DFT results

- diamond cubic silicon in Fd$\bar{3}$m, no. 227, $\mathrm{Zn_{Si}}$–$\mathrm{Cu_{i}}$ center, charge-state-specific ground-state geometry: HSE (remark: the spin is unsure) formation energy relative to the unstrained crystal at -1.5% hydrostatic volume strain, charge +1, Fermi energy at the valence band edge 85 meV, formation energy relative to the unstrained crystal at +1.5% hydrostatic volume strain, charge +1, Fermi energy at the valence band edge -85 meV, strain-induced shift in formation energy for the lowest-energy defect orientation, uniaxial stress along [110], +1% strain, q = +1, E$_F$ = E$_{VBM}$ -34 meV
- zinc-blende gallium arsenide in F$\bar{4}$3m, no. 216, point defect $\mathrm{V_{As}}$, charge-state-specific ground-state geometry: HSE formation energy relative to the unstrained crystal at -1.5% hydrostatic volume strain, charge -1, Fermi energy at the valence band edge -184 meV, formation energy relative to the unstrained crystal at +1.5% hydrostatic volume strain, charge -1, Fermi energy at the valence band edge 163 meV, formation energy shift for q = -1 at E$_F$ = E$_V$ under -2% in-plane biaxial strain on (001), energetically preferred orientation -774 meV, formation energy shift for q = -1 at E$_F$ = E$_V$ under +2% in-plane biaxial strain on (001), energetically preferred orientation -76 meV, strain-induced shift in formation energy for the lowest-energy defect orientation, uniaxial stress along [110], -1% strain, q = -1, E$_F$ = E$_{VBM}$ -219 meV, strain-induced shift in formation energy for the lowest-energy defect orientation, uniaxial stress along [110], +1% strain, q = -1, E$_F$ = E$_{VBM}$ -18 meV
- zinc-blende ZnS in F$\bar{4}$3m, no. 216, point defect $\mathrm{Cl_{S}}$, charge-state-specific ground-state geometry: HSE (remark: not checked against measurements) formation energy relative to the unstrained crystal at -1.5% hydrostatic volume strain, charge +1, Fermi energy at the valence band edge 62 meV, formation energy relative to the unstrained crystal at +1.5% hydrostatic volume strain, charge +1, Fermi energy at the valence band edge -62 meV, formation enthalpy change of the defect in charge state +1 with -2% equibiaxial strain in the (001) plane, Fermi energy at the valence-band edge 118 meV, formation enthalpy change of the defect in charge state +1 with +2% equibiaxial strain in the (001) plane, Fermi energy at the valence-band edge 20 meV, change in defect formation energy at -1% strain under uniaxial stress along [110], charge state +1, Fermi level at the VBM 58 meV, change in defect formation energy at +1% strain under uniaxial stress along [110], charge state +1, Fermi level at the VBM 7 meV
- 3C-silicon carbide in F$\bar{4}$3m, no. 216, point defect $\mathrm{Mn_{Si}}$, charge-state-specific ground-state geometry: HSE (remark: not checked against measurements) formation energy relative to the unstrained crystal at -1.5% hydrostatic volume strain, charge +1, Fermi energy at the valence band edge 25 meV, formation energy relative to the unstrained crystal at +1.5% hydrostatic volume strain, charge +1, Fermi energy at the valence band edge -27 meV, formation energy shift for q = +1 at E$_F$ = E$_V$ under -2% in-plane biaxial strain on (001), energetically preferred orientation 114 meV, formation energy shift for q = +1 at E$_F$ = E$_V$ under +2% in-plane biaxial strain on (001), energetically preferred orientation 87 meV, strain-induced shift in formation energy for the lowest-energy defect orientation, uniaxial stress along [110], -1% strain, q = +1, E$_F$ = E$_{VBM}$ 78 meV, strain-induced shift in formation energy for the lowest-energy defect orientation, uniaxial stress along [110], +1% strain, q = +1, E$_F$ = E$_{VBM}$ 25 meV
- Ta in Im-3m, Mn on Ta's site: GGA-PBEsol (remark: this method missed its lab check) ΔE^f (hydrostatic, ΔV/V$_0$ = -1.5%) -143 meV, ΔE^f (hydrostatic, ΔV/V$_0$ = +1.5%) 137 meV, change in defect formation energy at -2% biaxial strain in the (110) plane -209 meV, change in defect formation energy at +2% biaxial strain in the (110) plane 146 meV, change in defect formation energy at -1% strain under uniaxial stress along [100] -25 meV, change in defect formation energy at +1% strain under uniaxial stress along [100] 24 meV
- A-lanthanum oxide, $\mathrm{Ge_{La}}$–$\mathrm{V_{O}}$ center, charge-state-specific ground-state geometry: HSE (remark: not checked against measurements) formation energy relative to the unstrained crystal at -1.5% hydrostatic volume strain, charge +1, Fermi energy at the valence band edge 7 meV, formation energy relative to the unstrained crystal at +1.5% hydrostatic volume strain, charge +1, Fermi energy at the valence band edge -31 meV, formation enthalpy change of the defect in charge state +1 with -2% equibiaxial strain in the (001) plane, Fermi energy at the valence-band edge -428 meV, formation enthalpy change of the defect in charge state +1 with +2% equibiaxial strain in the (001) plane, Fermi energy at the valence-band edge 296 meV, strain-induced shift in formation energy for the lowest-energy defect orientation, uniaxial stress along [100], -1% strain, q = +1, E$_F$ = E$_{VBM}$ -18 meV, strain-induced shift in formation energy for the lowest-energy defect orientation, uniaxial stress along [100], +1% strain, q = +1, E$_F$ = E$_{VBM}$ 29 meV
- zinc-blende InP in F-43m, Ge on P's site, in its lowest form at each charge: HSE formation energy relative to the unstrained crystal at -1.5% hydrostatic volume strain, charge -1, Fermi energy at the valence band edge 46 meV, formation energy relative to the unstrained crystal at +1.5% hydrostatic volume strain, charge -1, Fermi energy at the valence band edge -46 meV, formation energy shift for q = -1 at E$_F$ = E$_V$ under -2% in-plane biaxial strain on (001), energetically preferred orientation -19 meV, formation energy shift for q = -1 at E$_F$ = E$_V$ under +2% in-plane biaxial strain on (001), energetically preferred orientation -185 meV, strain-induced shift in formation energy for the lowest-energy defect orientation, uniaxial stress along [110], -1% strain, q = -1, E$_F$ = E$_{VBM}$ -38 meV, strain-induced shift in formation energy for the lowest-energy defect orientation, uniaxial stress along [110], +1% strain, q = -1, E$_F$ = E$_{VBM}$ -46 meV
- wurtzite gallium nitride in P6$_3$mc, no. 186, $\mathrm{B_{Ga}}$–$\mathrm{N_{i}}$ center, charge-state-specific ground-state geometry: HSE (remark: not checked against measurements) formation energy relative to the unstrained crystal at -1.5% hydrostatic volume strain, charge +1, Fermi energy at the valence band edge -7 meV, formation energy relative to the unstrained crystal at +1.5% hydrostatic volume strain, charge +1, Fermi energy at the valence band edge 5 meV, formation enthalpy change of the defect in charge state +1 with -2% equibiaxial strain in the (001) plane, Fermi energy at the valence-band edge 179 meV, formation enthalpy change of the defect in charge state +1 with +2% equibiaxial strain in the (001) plane, Fermi energy at the valence-band edge -40 meV, strain-induced shift in formation energy for the lowest-energy defect orientation, uniaxial stress along [100], -1% strain, q = +1, E$_F$ = E$_{VBM}$ -25 meV, strain-induced shift in formation energy for the lowest-energy defect orientation, uniaxial stress along [100], +1% strain, q = +1, E$_F$ = E$_{VBM}$ -39 meV